We ran ωB97M-V/C-PCM//B3LYP-D4 with no outer waters and a literature proton hydration energy on [NbOF(OH)₃(H₂O)]⁻ = [NbOF(OH)₄]²⁻ + H⁺ (aqueous) (remark: the same calculation in ωB97M-V/SMD missed its lab check) and found that its −log K_a at 25 °C is 16.0.
When the aqueous equilibrium [Ru(C2HO4)(H2O)5]²⁺ ⇌ [Ru(C2O4)(H2O)4]⁺ + H2O + H⁺ (ligand, in any protonation state: oxalate) is calculated with ωB97M-V/C-PCM//B3LYP-D4 with no outer waters and a literature proton hydration energy (remark: the same calculation in ωB97M-V/SMD missed its lab check), the −log K_a at 25 °C is -12.8.
We ran PBE0-D3(BJ)/SMD//B3LYP-D4 with 12 explicit outer waters on [Zn(C₂H₈N₂)(H₂O)₄]²⁺(aq) ⇌ [Zn(C₂H₈N₂)(OH)(H₂O)₃]⁺(aq) + H⁺(aq) (ligand, in any protonation state: ethylenediamine) (remark: the same calculation in ωB97M-V/SMD missed its lab check; the method's mean absolute error on like measurements is 2.2 log units) and found that its −log K_a at 25 °C is 8.2.
When [CrO₃(OH)]⁻ = [CrO₄]²⁻ + H⁺ (aqueous) is calculated with LC-ωPBE-D3(BJ)/SMD//B3LYP-D4 with no outer waters and a literature proton hydration energy (remark: the same calculation in ωB97M-V/SMD missed its lab check; the method's mean absolute error on like measurements is 4.1 log units), the −log K_a at 25 °C is 12.9.
When [Ga(HO₂)(H₂O)₅]²⁺(aq) ⇌ [Ga(HO₂)(OH)(H₂O)₄]⁺(aq) + H⁺(aq) (ligand, in any protonation state: peroxide) is calculated with ωB97M-V/SMD//B3LYP-D4 with no outer waters and a literature proton hydration energy (remark: this method missed its lab check; the method's mean absolute error on like measurements is 4.1 log units), the −log K_a at 25 °C is -2.0 and the standard reaction free energy ΔG° at 25 °C is -11.2 kJ/mol.
We ran r2SCAN-D4/SMD//B3LYP-D4 with 12 explicit outer waters on the aqueous-phase deprotonation [Fe(NH₃)₃(H₂O)₃]³⁺ → [Fe(NH₃)₃(OH)(H₂O)₂]²⁺ + H⁺ (remark: the same calculation in ωB97M-V/SMD missed its lab check; the method's mean absolute error on like measurements is 2.6 log units) and found that its −log K_a at 25 °C is -0.4.
When the acid ionization [Co(SO₄)(H₂O)₅](aq) ⇌ H⁺(aq) + [Co(SO₄)(OH)(H₂O)₄]⁻(aq) (ligand, in any protonation state: sulfate) is calculated with ωB97M-V/SMD//B3LYP-D4 with no outer waters and a literature proton hydration energy (remark: this method missed its lab check; the method's mean absolute error on like measurements is 4.1 log units), the −log K_a at 25 °C is 10.7 and the standard reaction free energy ΔG° at 25 °C is 60.8 kJ/mol.
When [WF₆(OH)]⁻ = [WOF₆]²⁻ + H⁺ (aqueous) is calculated with PBE0-D3(BJ)/SMD//B3LYP-D4 with no outer waters and a literature proton hydration energy (remark: the same calculation in ωB97M-V/SMD missed its lab check; the method's mean absolute error on like measurements is 4.1 log units), the −log K_a at 25 °C is -4.9.
When the dissociation C₄H₇NO₄ ⇌ C₄H₆NO₄⁻ + H⁺ in water (ligand, in any protonation state: iminodiacetate) is calculated with PBE0-D3(BJ)/SMD//B3LYP-D4 with no outer waters and a literature proton hydration energy (remark: the same calculation in ωB97M-V/SMD missed its lab check; the method's mean absolute error on like measurements is 3.8 log units), the −log K_a at 25 °C is 4.3.
When the aqueous-phase deprotonation [Ru(C₃H₄N₂)(H₂O)₅]³⁺ → [Ru(C₃H₄N₂)(OH)(H₂O)₄]²⁺ + H⁺ (ligand, in any protonation state: imidazole) is calculated with r2SCAN-D4/SMD//B3LYP-D4 with 12 explicit outer waters (remark: the same calculation in ωB97M-V/SMD missed its lab check; the method's mean absolute error on like measurements is 2.6 log units), the −log K_a at 25 °C is -5.7.
When the aqueous equilibrium [Ir(OH)2(H2O)4]⁺ ⇌ [Ir(OH)3(H2O)3] + H⁺ is calculated with PBE0-D3(BJ)/SMD//B3LYP-D4 with 12 explicit outer waters (remark: the same calculation in ωB97M-V/SMD missed its lab check; the method's mean absolute error on like measurements is 2.2 log units), the −log K_a at 25 °C is 4.5.
When [Pt(OH)₃(H₂O)]⁻ = [Pt(OH)₄]²⁻ + H⁺ (aqueous) is calculated with r2SCAN-D4/SMD//B3LYP-D4 with no outer waters and a literature proton hydration energy (remark: the same calculation in ωB97M-V/SMD missed its lab check; the method's mean absolute error on like measurements is 4.0 log units), the −log K_a at 25 °C is 12.0.
We ran ωB97M-V/C-PCM//B3LYP-D4 with no outer waters and a literature proton hydration energy on the aqueous equilibrium C6H21N4³⁺ ⇌ C6H20N4²⁺ + H⁺ (ligand, in any protonation state: triethylenetetramine) (remark: the same calculation in ωB97M-V/SMD missed its lab check) and found that its −log K_a at 25 °C is 0.1.
When [Ba(OH)(H₂O)₇]⁺ = [Ba(OH)₂(H₂O)₅] + H₂O + H⁺ (aqueous) is calculated with PBE0-D3(BJ)/SMD//B3LYP-D4 with 12 explicit outer waters (remark: the same calculation in ωB97M-V/SMD missed its lab check; the method's mean absolute error on like measurements is 2.2 log units), the −log K_a at 25 °C is 14.0.
We ran PBE0-D3(BJ)/SMD//B3LYP-D4 with no outer waters and a literature proton hydration energy on the aqueous equilibrium [Cr(C2H3N3)(H2O)5]³⁺ ⇌ [Cr(C2H3N3)(OH)(H2O)4]²⁺ + H⁺ (ligand, in any protonation state: 1,2,4-triazole) (remark: the same calculation in ωB97M-V/SMD missed its lab check; the method's mean absolute error on like measurements is 4.1 log units) and found that its −log K_a at 25 °C is -2.4.
When the dissociation CH₄O₃S ⇌ CH₃O₃S⁻ + H⁺ in water (ligand, in any protonation state: methanesulfonate) is calculated with r2SCAN-D4/SMD//B3LYP-D4 with no outer waters and a literature proton hydration energy (remark: the same calculation in ωB97M-V/SMD missed its lab check; the method's mean absolute error on like measurements is 3.4 log units), the −log K_a at 25 °C is -4.4.
When the aqueous equilibrium [MoO2(C2HO4)2(H2O)2] ⇌ [MoO2(C2H2O4)(C2O4)(OH)]⁻ + H2O + H⁺ (ligand, in any protonation state: oxalate) is calculated with r2SCAN-D4/SMD//B3LYP-D4 with 12 explicit outer waters (remark: the same calculation in ωB97M-V/SMD missed its lab check; the method's mean absolute error on like measurements is 2.6 log units; a species often fell apart among outer waters), the −log K_a at 25 °C is -7.8.
We ran PBE0-D3(BJ)/SMD//B3LYP-D4 with 12 explicit outer waters on the aqueous equilibrium [Ge(C6H4O2)(OH)3]⁻ + H2O ⇌ [Ge(C6H4O2)(OH)4]²⁻ + H⁺ (ligand, in any protonation state: catecholate) (remark: the same calculation in ωB97M-V/SMD missed its lab check; the method's mean absolute error on like measurements is 2.2 log units) and found that its −log K_a at 25 °C is 7.7.
When the aqueous equilibrium [Zn(NH3)(H2O)5]²⁺ ⇌ [Zn(NH3)(OH)(H2O)3]⁺ + H2O + H⁺ is calculated with LC-ωPBE-D3(BJ)/SMD//B3LYP-D4 with no outer waters and a literature proton hydration energy (remark: the same calculation in ωB97M-V/SMD missed its lab check; the method's mean absolute error on like measurements is 4.1 log units), the −log K_a at 25 °C is 8.3.
When [Sn(NH₃)(H₂O)₅]²⁺ = [Sn(NH₃)(OH)(H₂O)₃]⁺ + H₂O + H⁺ (aqueous) is calculated with ωB97M-V/SMD//B3LYP-D4 with no outer waters and a literature proton hydration energy (remark: this method missed its lab check; the method's mean absolute error on like measurements is 4.1 log units), the −log K_a at 25 °C is -0.6 and the standard reaction free energy ΔG° at 25 °C is -3.7 kJ/mol.
When [MnO₃(OH)]⁻ = [MnO₄]²⁻ + H⁺ (aqueous) is calculated with ωB97M-V/SMD//B3LYP-D4 with 12 explicit outer waters (remark: this method missed its lab check; the method's mean absolute error on like measurements is 1.6 log units; a relaxation didn't converge), the −log K_a at 25 °C is 7.2 and the standard reaction free energy ΔG° at 25 °C is 41.4 kJ/mol.
When the aqueous acid–base equilibrium C₃H₈NO₂S⁺ ⇌ H⁺ + C₃H₇NO₂S (ligand, in any protonation state: L-cysteinate) is calculated with PBE0-D3(BJ)/SMD//B3LYP-D4 with 12 explicit outer waters (remark: the method's mean absolute error on like measurements is 1.6 log units), the −log K_a at 25 °C is 1.1.
When [Sn(C₃H₄N₂)(H₂O)₃]²⁺(aq) ⇌ [Sn(C₃H₄N₂)(OH)(H₂O)₂]⁺(aq) + H⁺(aq) (ligand, in any protonation state: pyrazole) is calculated with ωB97M-V/SMD//B3LYP-D4 with 12 explicit outer waters (remark: this method missed its lab check; the method's mean absolute error on like measurements is 1.6 log units), the −log K_a at 25 °C is 1.9 and the standard reaction free energy ΔG° at 25 °C is 11.0 kJ/mol.
We ran DLPNO-CCSD(T)/CBS//B3LYP-D4 plus ωB97M-V/SMD solvation with no outer waters and a literature proton hydration energy on [Ga(C₂HO₄)(H₂O)₅]²⁺ = [Ga(C₂O₄)(H₂O)₄]⁺ + H₂O + H⁺ (aqueous) (ligand, in any protonation state: oxalate) (remark: the same calculation in ωB97M-V/SMD missed its lab check; the method's mean absolute error on like measurements is 4.4 log units) and found that its −log K_a at 25 °C is -9.3.